Simulation summary

A C atom (in a molecule with no bond to the surface; bonded to 2 C; one of 2 alike) of intact adsorbed 3-hexyne on OH-terminated amorphous SiO2 (4.1 OH nm⁻²) (adsorbed at a surface density of 0.69 × 10¹⁴ per cm²) was studied in HSE06 ΔSCF on r2SCAN+rVV10 geometries (remark: its lab check passed, but had no case like this; one small patch, and a learned potential made the glass; the surface is metastable, as it has a lower form), where its C 1s core ionization energy (relative to the vacuum level of the surface with no adsorbate, calibrated using one experimental peak) equals 290.48 eV.